DFT results

| compound | case | method | nearest-neighbour V–O distance, charge state +1 [Å] | V dopant offset from the lattice site at q = +1 [Å] | nearest-neighbour V–O distance, charge state 0 [Å] | V dopant offset from the lattice site at q = 0 [Å] | nearest-neighbour V–O distance, charge state -1 [Å] | V dopant offset from the lattice site at q = -1 [Å] |
|---|---|---|---|---|---|---|---|---|
| zircon-type HfSiO4 | vanadium on the hafnium site | DD-RSH-CAM | 1.95 | 0.00 | 2.05 | 0.00 | 2.01 | 0.19 |